r2SCAN meta-GGA run on MgB₂O₄ (R3̄, #148) finished: net magnetization = 0.00 Bohr magnetons per atom
DFT (PBEsol) run on In4Se2S3 (P-3m1) finished: net magnetization = 0.00 Bohr magnetons per atom